[Ni(HO₂)(H₂O₂)(O₂)(H₂O)₃] dissolved in water, octahedral, quartet, ligand bound by 2 O and 1 OH, protonated at O ×2 and coordinated O; ligand, in any protonation state: peroxide / ωB97M-V/SMD//B3LYP-D4 with no outer waters (remark: a ligand is largely a radical, so the oxidation state is only formal) / atomic spin population of nickel 1.73